Computed values

Compound	Space group	System	Theory	Remark	Result
InGaZnO4	P2/m	vanadium (V, which isn't a vacancy) on Ga's site, Ga and Zn ordered in rows, charge +2, atom: Zn with 5 O at 1.96 to 2.27 Å, 3.4 Å from the defect	r²SCAN ΔSCF	such values missed their lab check, which had only other elements	Zn 2p core-level shift (CLS) referenced to the ideal bulk crystal 0.83 eV; Zn 2p initial-state CLS vs. defect-free bulk 0.92 eV; ΔE_B(Zn 2p) due to final-state effects (vs. the pristine host) -0.09 eV
mono-H-terminated Si(100)-(2×1) (one H bonded to each dimer atom)	-	etch step (*Si)SiF3 → *SiF + SiF2(g) (SiF2 leaving; once the site has reacted with 2 HF), 1.18 nm² cell	RPBE//r²SCAN+rVV10	r2SCAN+rVV10 missed its lab check on barriers	kinetic barrier 1.93 eV; transition-state energy relative to the adsorbed products 0.51 eV; max_(i<j) (E_j − E_i) along the reaction path, including desorption 1.93 eV
reaction Mo(CH2CHCH2)Cp(CO)2* → MoCp(CO)2* + CH2CHCH2* on Mo(321)	-	-	optB88-vdW//rev-vdW-DF2	this method puts whole depositions too far uphill	reaction energy with each species adsorbed separately -1.26 eV
amorphous InGaO_x (In/Ga = 1/2)	-	O atom (bonded to 1 In and 2 Ga; 3.46 Å from the defect) at an O vacancy (charge 0; the missing O was bonded to 2 In and 2 Ga; nearest metals Ga at 1.5 Å, In at 1.9 Å, In at 2.3 Å, Ga at 2.5 Å and Ga at 3.4 Å)	LAK on r²SCAN geometries	such values missed their lab check; a learned potential made the glass	¹⁷O quadrupolar coupling constant C_Q 2.50 MHz